Crystal & Space group & System & Functional & Work function [eV] \\
\hline
Sc2OsRh & Fm-3m & (311) slab & r²SCAN & 3.53 \\
Ti2IrB2 & Pnnm & (201) slab & r²SCAN & 3.97 \\
Gd3InO & Pm-3m & (111) surface & r²SCAN+rVV10 & 3.63 \\
TaSn2 & Fddd & (010) slab & r²SCAN & 4.15 \\
ZrCoGe & Pnma & (210) surface & r²SCAN & 4.17 \\
LaSn2 & Cmmm & (010) surface & r²SCAN+rVV10 & 3.24 \\
Mo9NiSi6 & I-42m & (100) slab, ISPIN = 1 & r²SCAN & 4.03 \\
ZrTiAl & P6_3/mmc & (10-10) slab & r²SCAN & 3.72 \\
HfNb2C2 & Immm & (010) slab & r²SCAN & 3.75 \\
cubic Laves phase ZrCo2 & - & (100) slab & r²SCAN & 3.73 \\
Zr4GaP & P4/mcc & (111) surface & r²SCAN+rVV10 & 3.58 \\
L21 ScAu2In & - & (211) slab & r²SCAN+rVV10 & 4.10 \\